Calculated properties

At the rSCAN level, Ba3SrGe2O6 (P-3m1) (+2% biaxial strain in the (10-10) plane) shows an orientationally averaged effective hole mass (harmonic average) of 0.975 m_e.